Within HSE06, MgNiI4 (P2/m) is found to have a calculated band gap of the monolayer of 2.66 eV.
A (101) slab of Ni1 O4 Zn2 (Imma, no. 74) (a half-occupied layer of Zn termination above Zn and 4 O) was studied in r²SCAN, where its isotropic surface stress f (tensile positive) equals -0.8 N/m.
A substitutional lanthanum impurity at the barium site in Ba2 Mg1 O7 Si2 (C2/c, no. 15) was studied in r2SCAN with HSE06 band edges (remark: further charges may be stable), where its number of unpaired spins in charge state +1 equals 0.00 and its number of unpaired spins in charge state 0 equals 1.
Within r²SCAN, a (0001) slab of Ho1 In1 Pt1 (P-62m, no. 189) (Pt2In3 termination above Ho3Pt) is found to have a work function φ of 4.10 eV.